Calculated properties

HSE06 run on Cd5HgTe6 (No. 1), neutral antisite Hg on the Te sublattice (site 1 of 6), 24-atom supercell (remark: doubtful) finished: calculated widest gap in the density of states around E_F = 0.871 eV, calculated E_gap (HOMO-LUMO) = 0.316 eV